Calculated properties

| crystal | symmetry | case | theory | total magnetic moment per atom [μ_B/atom] |
|---|---|---|---|---|
| hcp Ni(0001) | P63/mmc, No. 194 | t_film = 4.1 Å | DFT (PBEsol) | 0.7 |